Calculated properties

low-density amorphous structure of InGaZnO4 at 4.75 grams per cubic centimetre, Zn atom (bonded to 4 O; 2.57 Å from the defect) at an O vacancy holding two H (charge +2; as one H on metal and a hydroxyl; the missing O was bonded to 1 In and 3 Zn; nearest metals Zn at 1.9 Å, In at 1.9 Å, Zn at 2.0 Å, Zn at 3.1 Å and Zn at 3.2 Å) | r2SCAN meta-GGA (remark: not checked against measurements; a learned potential made the glass; without the cell's charged background, about 0.2 eV higher per unit of positive charge; with the core hole its sign may differ) | Zn 1s binding energy shift without final-state effects, relative to the Zn average in the defect-free film: 0.18 eV | initial-state ΔBE(Zn 1s) vs. the same atom without the defect: 0.38 eV
the aqueous conversion of [La(C2H6O7P2)(H2O)6]⁺ (square antiprismatic, singlet, ligand bound by 2 phosphoryl O, protonated at alcohol O and phosphoryl O ×2) to [La(C2H6O7P2)(H2O)5]⁺ (dodecahedral, singlet, ligand bound by 1 alcohol OH and 2 phosphoryl O, protonated at coordinated alcohol O and phosphoryl O ×2), balanced by liquid water; ligand, in any protonation state: 1-hydroxyethane-1,1-diphosphonate | r²SCAN-D4/SMD//B3LYP-D4 with no outer waters (remark: not checked against measurements) | standard Gibbs energy difference (products − reactants) at 25 °C: 9.8 kJ/mol
diamond-cubic Ge, S_Ge-O_i pair, at the measured lattice, charge +2, atom: O with 2 Ge at 1.76 to 1.81 Å, part of the defect | PBEsol ΔSCF on r²SCAN geometries (remark: such values missed their lab check; one k-point can split like atoms by about 0.3 eV; less sure, as charge may have moved towards the hole) | O 1s core-level binding energy shift relative to interstitial O in charge state 0: 0.64 eV
m-ZrO2, Ti_Zr center, charge +2, spin 1, about C1 symmetry, nucleus: O with 1 Ti at 2.17 Å, 2 Zr at 2.19 to 2.20 Å and 3 O at 2.38 to 2.48 Å, 2.47 Å from the atom with the most spin | r²SCAN on HSE06 geometries (remark: a lower, rearranged state exists; in a test radical the isotropic part was over 25% off the all-electron value) | ¹⁷O A_iso: -42.2 MHz | electron–nuclear dipolar coupling constant T for ¹⁷O (A∥ = A_iso + 2T): -50.4 MHz
diamond cubic Si (Fd-3m, No. 227), B_Si-Zn_Si pair, charge 0, spin 1/2, about Cs symmetry, nucleus: Si with 3 Si at 2.33 to 2.36 Å and 1 Zn at 2.34 Å, 4.02 Å from the atom with the most spin | DD-PBE0 on HSE06 geometries (remark: the ground state is unsure; probably depends on the cell's size; rough, as it's sensitive to the k-mesh; the isotropic part lacks core polarization) | isotropic part of the ²⁹Si hyperfine tensor: 11.2 MHz | anisotropic ²⁹Si hyperfine constant b (A∥ = a + 2b): -1.54 MHz
BaCu4As2 (R-3m, No. 166), crystal structure from r2SCAN | PBEsol + Boltzmann transport with a constant mean free path (remark: the same calculation in r2SCAN missed its lab check) | apparent charge-carrier density from the modulus of the mean Hall constant at 295 K: 2.95 ×10²² cm⁻³ | Hall mobility at 295 K normalized to a 1 nm mean free path: 0.841 cm2/V·s
Mo (Im-3m, No. 229), tensile axis ∥ [211], all other σ_ij = 0 | DFT (PBEsol) (remark: the same calculation in r2SCAN missed its lab check) | tensile σ_ideal (first true-stress peak): 28.5 GPa
amorphous HfO2 between TiN(001) electrodes with 5.2 more O per nm², Hf atom (bonded to 5 O at 2.00 to 2.14 Å and 1 F at 2.06 Å; bonded to the added F; 3.1 Å into the amorphous HfO2 from the electrode's outer plane) at interstitial F (2.5 Å into the amorphous HfO2 from the electrode's outer plane) in a stack | PBEsol ΔSCF on r²SCAN geometries (remark: atoms' shifts narrowly missed their lab check; one small model of the interface; the stack has a lower, rebuilt form; includes a wider rearrangement of the stack; atoms move off their sites; the frozen core made Hf's shifts 21% too large in test molecules) | Hf 4f BE shift vs. the same atom without the defect: -0.24 eV | initial-state contribution to the Hf 4f core-level shift relative to the same atom without the defect: -0.36 eV | core-hole screening contribution to the Hf 4f shift with respect to the same atom in the absence of the defect: 0.12 eV
BaIr2P2 (I4/mmm, No. 139), crystal structure from r2SCAN | HSE06 + Boltzmann transport with a constant mean free path (remark: the same calculation in r2SCAN missed its lab check; a component's sign depends on the scattering that is assumed) | ordinary Hall coefficient R_0 at 295 K in a weak field parallel to a (negative for electron-like carriers): -0.179 ×10⁻¹⁰ m³/C | low-field ordinary Hall coefficient R_H at 295 K for B ∥ c: 0.091 ×10⁻¹⁰ m³/C | ordinary Hall effect (OHE) coefficient averaged over orientations at 295 K (weak field, negative for electrons): -0.089 ×10⁻¹⁰ m³/C
one V atom on a free-standing trigonal-prismatic (1H) MoSe2 monolayer missing one Se atom from its upper face | rev-vdW-DF2 on r²SCAN+rVV10 geometries (remark: not checked against measurements; from below, a trap on the path costs more to leave) | E_b(top→bottom) through the sheet, referenced to the landing site: 2.25 eV | through-layer migration barrier for an atom landing on the lower face, relative to its landing site: 0.17 eV
sapphire (Al2O3), F_O-H_i pair, lowest-energy configuration for each charge state | HSE06 hybrid DFT (remark: it may have changed its form; not checked against measurements) | change in defect formation energy at -2% biaxial strain in the (001) plane for charge state 0: 162 meV | change in defect formation energy at +2% biaxial strain in the (001) plane for charge state 0: -496 meV
Rh(C2H4)2Cp adsorbed on Si-terminated MnP-type RhSi(011) (axes b < a < c) | detailed balance with unit sticking on optB88-vdW//rev-vdW-DF2 (remark: the same calculation in rev-vdW-DF2 missed its lab check on binding energies) | log10(k_des/s⁻¹) at 200 °C: 7.4 | log10(k_des/s⁻¹) at 300 °C: 9.2 | log10(k_des/s⁻¹) at 400 °C: 10.4
gaseous CpH⁺, doublet, cation of: cyclopentadiene | ωB97X-D3(BJ) | zero-point energy E_ZP: 2.536 eV
HF/Cu(100), clean surface, non-dissociative adsorption, θ = 0.99 nm⁻² | r²SCAN+rVV10 | net QTAIM charge of the adsorbate: -0.07 e | work function change upon adsorption: 0.16 eV
bare RuAl (110) substrate, O atom (bonded to N, and to Ru of the surface) of intact adsorbed N2O, adsorption density 1.00 nm⁻² | r²SCAN on r²SCAN+rVV10 geometries (remark: at best metastable, as a reacted form is lower) | ground-state partial charge on O from Bader analysis: -0.59 e | Q_Bader of O (final state, incl. core-hole charge): -0.45 e | screening electrons gained by the adsorbate with the core hole (Bader count, which overstates charge transfer): 0.81
Hf-doped rutile TiO2 (5 Hf replacing Ti in 8 formula units), single quasi-random configuration, unstressed, Imm2 (No. 44), undistorted rutile cell axes, a ≤ b | DFT-LDA (remark: the same calculation in r2SCAN+rVV10 missed its lab check; the cell is polar, so this may be a frozen ferroelectric's response; undoped rutile TiO2 comes out much too soft) | frequency of the a-polarised soft phonon: 191 1/cm | soft phonon frequency for polarization along b: 191 1/cm | soft-mode frequency (E ∥ c): 253 1/cm | relative contribution of the soft mode to the lattice dielectric constant along a: 0.44 | fractional soft-mode contribution to ε_ion along b: 0.44 | soft-mode dielectric strength normalised to the sum over all polar phonons (E ∥ c): 0.59